First-principles data

## Mn4N5Sc (R-3m, No. 166)
DFT (r2SCAN) results
formation enthalpy: -0.9 eV per atom

## Ba3S5Sn (P4/ncc, No. 130)
DFT (r2SCAN) results
formation enthalpy: -1.8 eV per atom

## Ca7Ga16S16Se16Si (P2, No. 3)
r2SCANh results
formation enthalpy: -1.1 eV per atom

## LaN4Zr2 (Fd-3m, No. 227)
DFT (r2SCAN) results
formation enthalpy: -1.5 eV per atom

## Br3GaZn (P2_1/c, No. 14)
DFT (r2SCAN) results
formation enthalpy: -0.8 eV per atom

## Cu2MgSSe3Si (Cm, No. 8)
DFT (r2SCAN) results
formation enthalpy: -0.7 eV per atom

## AlB12C6N10 (Amm2, No. 38)
DFT (r2SCAN) results
formation enthalpy: -0.9 eV per atom

## WMn4Sn4 (C2/m)
DFT (r2SCAN) results
formation enthalpy: 0.1 eV per atom

## A15 GeMo3 (Pm-3n, No. 223)
DFT (r2SCAN) results
formation enthalpy: -0.2 eV per atom
measured: formation enthalpy -21 kJ/mol

## InPS2Se2 (C2, No. 5)
HSE06+D3 results
formation enthalpy: -0.4 eV per atom

## Na2BaGeTe4 (I-42m)
DFT-PBEsol results
formation enthalpy: -0.8 eV per atom

## I4K2Pb (Pbam, No. 55)
HSEsol results
formation enthalpy: -1.2 eV per atom

## BaHfPSb (P4/nmm, No. 129)
r2SCAN+rVV10 results
formation enthalpy: -1.2 eV per atom

## GeHgS4Zn (I-4, No. 82)
HSE06+D3 results
formation enthalpy: -0.5 eV per atom

## Po2S11Se11W12 (Cm, No. 8)
r2SCAN+D4 results
formation enthalpy: -0.7 eV per atom

## Ni23Ta8 (P-4m2, No. 115), spin polarization neglected
DFT (r2SCAN) results
formation enthalpy: -0.3 eV per atom

## Si2TeTi4 (Cmce, No. 64)
DFT (r2SCAN) results
formation enthalpy: -0.8 eV per atom

## Mo6O17 (P-3m1, No. 164)
r2SCAN+rVV10 results
formation enthalpy: -2.1 eV per atom

## Hf4SSe (P4mm, No. 99)
DFT (r2SCAN) results
formation enthalpy: -0.9 eV per atom

## manganese monoboride (Cmcm, No. 63)
DFT-PBEsol results
formation enthalpy: -0.5 eV per atom
measured: MnB (orthorhombic, Pnma): formation enthalpy -75.3 kJ/mol (298.15 K)

## GaMg8Se12Zn3 (Cm, No. 8)
DFT (r2SCAN) results
formation enthalpy: -1.2 eV per atom

## AcRh2Sn (Cmcm)
DFT (r2SCAN) results
formation enthalpy: -0.7 eV per atom

## MoO6Te (Pc, No. 7)
DFT (r2SCAN) results
formation enthalpy: -1.5 eV per atom

## Cs2Se4Te (C2, No. 5)
r2SCAN+rVV10 results
formation enthalpy: -0.7 eV per atom